Simulation summary

r²SCAN predicts that a Si dangling bond (backed by two Si and one Ge, a model of the Pb1 centre) with added O near the interface of SiO2 layer on Si0.75Ge0.25(001) strained to match silicon in-plane (1.0 Å into the Si0.75Ge0.25 from interface 1) (remark: one site in one model; the site was built around H, so may be tight; a lower structure may be missing; the passivant also bonds to other atoms; its rebonding leaves an atom further out short of a bond; its depth differs with its charge; not checked against measurements) has a ΔE_rxn for passivation at EF = (EC + EV)/2 of Si0.75Ge0.25 (molecular O2 reservoir, negative = exothermic) of -4.31 eV and a passivation reaction energy (negative if exothermic) from H2O, releasing H2 (Fermi level at mid-gap of Si0.75Ge0.25) of -1.82 eV.
HISS predicts that an S vacancy with added O near the interface of amorphous SiO2 on monolayer MoS2 (1.5 Å into the monolayer MoS2 from interface 1) (remark: one site in one model; not checked against measurements) has a ΔE_pass vs. O2 molecules, Fermi level at the monolayer MoS2 midgap (exothermic < 0) of -4.11 eV and a passivation reaction energy (negative if exothermic) from H2O, releasing H2 (Fermi level at mid-gap of monolayer MoS2) of -1.35 eV.